First-principles data

At the CHGNet 0.3.0 (machine-learned potential) level, HfNbCN (R3m) shows a cell volume per atom of 11.7 Å^3/atom.
At the DFT (r2SCAN) level, HfNb3O8 (Pmmm) shows a cell volume per atom of 12.0 Å^3/atom.
At the DFT (PBEsol) level, BaSrHfNbO6 (F-43m) shows a cell volume per atom of 13.6 Å^3/atom.
At the r2SCAN+D3(BJ) level, WMoSe2Te2 (P-6m2) (-0.5% (0001) biaxial strain) shows a cell volume per atom of 22.7 Å^3/atom.
At the DFT (r2SCAN) level, delafossite AgTaN2 (-0.5% (11-20) biaxial strain) shows a cell volume per atom of 13.4 Å^3/atom.
According to DFT (LDA), Al3NAs2 (I-4m2) has a cell volume per atom of 17.2 Å^3/atom.
At the PET-MAD-S 1.6 (machine-learned potential) level, ZnIn2Te4 (I-4) (+1.6% biaxial strain in the (001) plane) shows a cell volume per atom of 34.7 Å^3/atom.
At the PET-MAD-S 1.6 (machine-learned potential) level, ordered Sc0.25Al0.75N (Cm) shows a cell volume per atom of 11.4 Å^3/atom.
At the PET-OMat-S (machine-learned potential) level, Mn2Ir2SnSi (Pmn2_1) shows a cell volume per atom of 15.5 Å^3/atom.
According to DFT (PBEsol), NaSbSeTe (R3m) has a cell volume per atom of 28.4 Å^3/atom.
According to DFT (PBE), CeAu4Si2 (Cmmm) (+3% biaxial strain in the (100) plane) has a cell volume per atom of 19.6 Å^3/atom.
At the DFT (PBEsol) level, AlBAs2 (P3m1) shows a cell volume per atom of 18.1 Å^3/atom.